First-principles data

| Crystal | Symmetry | Method | Frequency of the highest optical mode at Γ in the computed cell [cm⁻¹] |
|---|---|---|---|
| Sb4O4SeS | Pm | HSE06+D3(BJ) | 629.8 |